Calculated properties

Crystal  Symmetry  System  Method  Remark  Result
bare Mo(110)  -  C atom (bonded to 2 H and 2 C) of intact adsorbed butanal, coverage 0.89 per nm²  RPBE ΔSCF on r2SCAN+rVV10 geometries  its lab check passed, but had no case like this  core-level C 1s binding energy (from the Fermi level, calibrated to one measured line) 285.07 eV
additional molybdenum atom in the amorphous HfAl2O5 matrix  -  mean over cells' lowest sites  DD-PBE0 on r2SCAN geometries  not checked against measurements; a learned potential made the glass  transition level above valence band (+5/+3) 3.02 eV; transition level above valence band (+3/+2) 4.10 eV
organosilicate glass (SiCOH) with CH3/Si = 2/3 (Si27C18O45H54 model)  -  one He atom, at one cell's bottleneck, in a ring of 13 Si and 13 O atoms, centred 1.48 Å from the nearest atom of the undisturbed glass, closest contact He to H 2.21 Å, at the transition state  r2SCAN+rVV10  the glass is a bond-switching model  Bader charge of He -0.01 e; largest displacement of an atom of the glass 1.31 Å; strain energy of the glass 0.11 eV
AlH2F* → AlHF* + H* on Al/Ni-terminated NiAl(110)  -  -  optB88-vdW//rev-vdW-DF2  the same calculation in rev-vdW-DF2 missed its lab check  activation barrier from the adsorbed reactant 0.11 eV; energy of the transition state relative to the gas-phase reactant -1.82 eV
reaction of [MoF5(OH)]⁻ with HF in water to give [MoF6]⁻ and H2O  -  -  LC-ωPBE-D3(BJ)/SMD//B3LYP-D4 with no outer waters  not checked against measurements, and ωB97M-V/SMD's mean absolute error on binding constants is 8.1 log units  log10 of the equilibrium constant at 25 °C 3.8
amorphous In-Ga mixed oxide with a molar In-to-Ga ratio of 1:5  -  O atom (bonded to 1 In and 2 Ga; 3.37 Å from the defect) at an O vacancy (charge +2; the missing O was bonded to 4 Ga; nearest metals Ga at 2.2 Å, Ga at 2.2 Å, Ga at 2.5 Å, Ga at 2.7 Å and Ga at 3.5 Å)  LAK on r2SCAN geometries  such values missed their lab check; a learned potential made the glass  quadrupole coupling C_Q of ¹⁷O 6.63 MHz
MoO2Cl2 adsorbed on bare α-MoO3(010)  -  coverage 0.77 per nm², intact  r2SCAN+rVV10  -  deformation energy of the surface 0.03 eV; deformation energy of the adsorbate 0.04 eV; interaction energy of the deformed adsorbate and surface -0.59 eV; nonlocal dispersion term of the adsorption energy -0.33 eV; zero-point energy change on adsorption 0.02 eV; highest harmonic wavenumber of the adsorbate 1031 cm-1
reaction CuO(iPr-amd)* → Cu(iPr-amd)* + O* on Cu(111)  -  iPr-amd: N,N'-diisopropylacetamidinate  rev-vdW-DF2  this method puts whole depositions too far uphill  reaction energy (each species adsorbed separately) 0.48 eV
ordered Ge0.25Si0.75  P-4m2  tin substituting for silicon, an ordered alloy, on the 2g site with 2 Si + 2 Ge neighbours at a mean 2.38 Å, in the growth that favours it most, with chemical potentials relative to the elements of 0 eV for Sn and 0 eV for Si  r2SCAN with HSE06 band edges  not checked against measurements  formation energy with Fermi level at valence band top (charge 0) 0.50 eV; formation energy with Fermi level in mid gap 0.50 eV
Si-N cleavage reaction in the SiN_x wet etch by aqueous H3PO4 (model cluster Si(NH2)2F-NHSiH3)  -  4 further explicit waters, etchant at 1 mol/L, associative path  LC-ωPBE-D3(BJ)/SMD//B3LYP-D4  this method missed its lab check  Gibbs energy of the reactant complex relative to the separated reactants (25 °C) 2.2 kJ/mol; Gibbs energy of the first transition state relative to the separated reactants (Si-O forms, 25 °C) 5.6 kJ/mol; Gibbs energy of the first intermediate relative to the separated reactants (adduct, 25 °C) -38.7 kJ/mol; Gibbs energy of the second transition state relative to the separated reactants (2 H transfers, 25 °C) -19.5 kJ/mol; Gibbs energy of the second intermediate relative to the separated reactants (adduct, 25 °C) -66.0 kJ/mol; Gibbs energy of the third transition state relative to the separated reactants (Si-O forms, 25 °C) -40.5 kJ/mol
amorphous In-Ga-Zn oxide (In:Ga:Zn = 1:4:1)  -  Ga atom (bonded to 5 O at 1.84 to 2.15 Å), defect-free, quenched sample 2  LAK on r2SCAN geometries  such values missed their lab check; a learned potential made the glass  quadrupole coupling C_Q of ⁷¹Ga -20.0 MHz
conversion of aqueous [Mg(H2O)6]²⁺ to [Mg(NO3)(H2O)5]⁺ by uptake of NO3⁻ and loss of H2O  -  ligand, in any protonation state: nitrate  PBE0-D3(BJ)/SMD//B3LYP-D4 with no outer waters  the same calculation in ωB97M-V/SMD missed its lab check; the method's mean absolute error on like measurements is 8.8 log units  log10 of the binding constant at 25 °C 0.5
surface reaction HCHO(ads) → HCO(ads) + H(ads) on the Mo/N-terminated (001) plane of β-Mo2N  -  -  rev-vdW-DF2  not checked against measurements  reaction energy (each species adsorbed separately) -0.09 eV
the gas-phase dissociation RhO(OH)2⁻ → RhO(OH) + OH⁻  -  -  ωB97M-V//ωB97X-D3(BJ)  not checked against measurements; a ground state's spin is unsure  dissociation energy at 0 K 3.36 eV
amorphous Ga-Zn oxide (Ga:Zn = 5:1)  -  Zn atom (neighbours O at 1.94, 1.94, 2.07 and 2.20 Å; nearest metal Ga at 3.12 Å; 2.19 Å from the defect) at an O vacancy (charge +1; the missing O was bonded to 3 Ga and 1 Zn; nearest metals Ga at 1.6 Å, Zn at 2.2 Å, Ga at 2.5 Å, Ga at 2.5 Å and Ga at 3.2 Å)  LAK on r2SCAN geometries  a learned potential made the glass; this form is never the stable one in HSE06  net s spin on the atom (in its PAW sphere) 0.001 electrons; net p spin on the atom (in its PAW sphere) 0.001 electrons; net d spin on the atom (in its PAW sphere) 0.007 electrons
Ta(HI)(NH)I(ads) → Ta(NH)I(ads) + HI(ads) on ε-TaN(10-11) (N termination)  -  -  optB88-vdW//rev-vdW-DF2  this method puts whole depositions too far uphill  reaction energy (each species adsorbed separately) -0.27 eV
cyclic CH2CH2CH2CH2CH2CH2 adsorbed on Si-terminated Mo3Si(110)  -  -  rev-vdW-DF2  this method missed its lab check  adsorption energy (negative if bound) -0.53 eV; formation energy (against CH4(g) and H2(g)) 3.28 eV
C  Fd-3m  aluminum–hydrogen defect pair (Al_C–H_i), in its lowest form at each charge  DD-r2SCAN  the pair may not be bound  transition level above valence band (-1/-2) 5.13 eV; pressure coefficient of the transition level's height above the valence band (-1/-2) 4 meV/GPa; pressure coefficient of the transition level's depth below the conduction band (-1/-2) 1 meV/GPa
amorphous SiO2 with 4.1 OH per nm²  -  reaction O-H* + (O)2SiH(NMe2)* → (O)3SiH* + HNMe2 (later ligand exchange; following O-H* + SiH(NMe2)3 → O-SiH(NMe2)2* + HNMe2 and then O-H* + O-SiH(NMe2)2* → (O)2SiH(NMe2)* + HNMe2; the grafted Si is bonded to two O of the surface), 1.45 nm² cell  transition-state theory on RPBE//r2SCAN+rVV10  r2SCAN+rVV10 missed its lab check on barriers; may be largely strain; one patch of a glass that a learned potential made; the products lie above the transition state  log10 of the rate constant of crossing the barrier in s⁻¹ (100 °C) 1.2; log10 of the rate constant of crossing the barrier in s⁻¹ (200 °C) 3.4; log10 of the rate constant of crossing the barrier in s⁻¹ (300 °C) 4.9; log10 of the rate constant of crossing the barrier in s⁻¹ (400 °C) 5.9
CH3NC(CH3)NCH on the mixed cobalt/silicon-terminated CoSi (100) surface  -  -  r2SCAN+rVV10//rev-vdW-DF2  the same calculation in rev-vdW-DF2 missed its lab check; the slab's lower magnetic state isn't used  formation energy (against CH4(g), NH3(g) and H2(g)) 4.24 eV
isolated neutral Si–Ar diatomic system  -  lowest electronic state found, classical scattering by the repulsive part of the potential, by centre-of-mass energy  scalar-relativistic Hartree-Fock  not checked against measurements  momentum-transfer cross section (at 100 eV) 3.41 Å²; momentum-transfer cross section (at 300 eV) 1.79 Å²; momentum-transfer cross section (at 1000 eV) 0.770 Å²; momentum-transfer cross section (at 3000 eV) 0.324 Å²
a-InGaZnO4 (cooling rate 270 K/ps)  -  O atom (bonded to 1 In and 2 Ga; 2.88 Å from the defect) at an O vacancy (charge 0; the missing O was bonded to 2 In, 1 Ga and 1 Zn; nearest metals Ga at 1.5 Å, Zn at 2.2 Å, In at 2.3 Å, In at 2.8 Å and Ga at 3.3 Å)  LAK on r2SCAN geometries  such values missed their lab check; a learned potential made the glass  quadrupole coupling C_Q of ¹⁷O 5.59 MHz
damiaoite (PtIn2)  -  averaged over orientations, single crystal with fully diffuse surfaces  r2SCAN + a Boltzmann size-effect model  not checked against measurements; its bulk resistivity comes from a calculation that missed its lab check  thin-film resistivity at 295 K (5 nm thick) 14.3 μΩ cm; thin-film resistivity at 295 K (10 nm thick) 10.2 μΩ cm; thin-film resistivity at 295 K (20 nm thick) 7.93 μΩ cm; thin-film resistivity at 295 K (50 nm thick) 6.51 μΩ cm
non-crystalline Al2O3 with 7.2 surface OH groups per square nanometer  -  reaction Si(nBu)(OH)3 → C4H11O3Si* + H* (by O-H scission; Si(nBu)(OH)3 = butyltrihydroxysilane), 1.11 nm² cell, gas at 10 Pa  transition-state theory on ωB97M-V//r2SCAN+rVV10  r2SCAN+rVV10 missed its lab check on sticking probabilities; crowded by its periodic images; one patch of a glass that a learned potential made; the slab has a lower form  log10 of the rate constant of the reaction from the adsorbed state in s⁻¹ (250 °C) 7.9
amorphous indium gallium zinc oxide with an atomic ratio of In:Ga:Zn = 5:1:3  -  O atom (bonded to 2 In and 1 Ga; 2.64 Å from the defect) at an O vacancy holding two H (charge 0; as two H on metals; the missing O was bonded to 2 In and 1 Zn; nearest metals In at 2.1 Å, In at 2.1 Å, Zn at 2.2 Å, In at 3.2 Å and Zn at 3.2 Å)  DFT-r2SCAN  such values missed their lab check; a learned potential made the glass  quadrupole coupling C_Q of ¹⁷O 5.32 MHz; field-gradient asymmetry η 0.48
gas-phase dissociation Ru(CO)2(CNMe) → Ru(CO)2 + CNMe  -  CNMe: methyl isocyanide  ωB97M-V//ωB97X-D3(BJ)  not checked against measurements  bond dissociation energy at 0 K 1.76 eV
single Ti atom adsorbed on clean GaN(10-10)  -  -  transition-state theory on r2SCAN+rVV10  this method missed its lab check on barriers; the adatom is metastable, as it's lower once it enters or rearranges the surface; assumes that the spin changes freely along the path  rate per path of hopping in the second easiest direction (25 °C) 2.9e-33 s⁻¹; rate per path of hopping in the second easiest direction (100 °C) 4.9e-24 s⁻¹; rate per path of hopping in the second easiest direction (250 °C) 1.7e-13 s⁻¹; rate per path of hopping in the second easiest direction (400 °C) 1.1e-07 s⁻¹
amorphous Ga-Zn mixed oxide with a molar Ga-to-Zn ratio of 2:1  -  Ga atom (neighbours O at 1.87, 1.87 and 1.87 Å; nearest metal Ga at 2.75 Å; 4.92 Å from the defect) with the most spin in its sphere at an O vacancy (charge +1; the missing O was bonded to 3 Ga; nearest metals Ga at 1.5 Å, Ga at 2.2 Å, Ga at 2.6 Å, Zn at 3.3 Å and Ga at 3.3 Å)  LAK on r2SCAN geometries  a learned potential made the glass; this form is never the stable one in HSE06  net s spin on the atom (in its PAW sphere) 0.081 electrons; net p spin on the atom (in its PAW sphere) 0.095 electrons; net d spin on the atom (in its PAW sphere) 0.011 electrons
aqueous [RuO(OH)4] complex  -  distorted square pyramidal, singlet  B3LYP-D4/C-PCM with no outer waters  -  bond length from Ru to oxo 1.636 Å; bond length from Ru to hydroxide 1.893 Å
the gas-phase reaction Zr(NMe2)3(O2CH) → Zr(NMe2)3 + O2CH  -  -  r2SCAN-D4//PBE0-D3(BJ)  not checked against measurements; the functionals disagree widely  bond dissociation enthalpy at 298 K 504.5 kJ/mol
a free-standing (001) film of 6 cation layers cut from polar orthorhombic (Pca21) ZrO2  -  polar axis c, 1×2 cell, with 1 × (F⁻ added on the positive face and O replaced by F on the negative face) per 53 Å² cell  one-shot HSE06 on r2SCAN+rVV10 orbitals and geometries  not checked against measurements; the k-mesh can miss a band edge  ionisation energy (polarization's positive face) 8.92 eV; ionisation energy (polarization's negative face) 8.47 eV; electron affinity (polarization's positive face) 3.69 eV; electron affinity (polarization's negative face) 3.23 eV; calculated band gap (counting any surface states) 5.2 eV
otherwise clean Si(001)-2×1, with one Sn atom in the nearest like top site that isn't bonded to the site  -  reaction H* + H* → H2(g) (recombinative desorption) at neighbouring atoms of two dimers in one row (Si-H and Si-H), 2.36 nm² cell  transition-state theory on rev-vdW-DF2//r2SCAN+rVV10  r2SCAN+rVV10 missed its lab check on barriers; a bare dimer is flat rather than buckled in some state  log10 of the rate constant of crossing the barrier in s⁻¹ (400 °C) -0.5; log10 of the rate constant of crossing the barrier in s⁻¹ (600 °C) 2.9; log10 of the rate constant of crossing the barrier in s⁻¹ (800 °C) 5.0; log10 of the rate constant of crossing the barrier in s⁻¹ (1000 °C) 6.5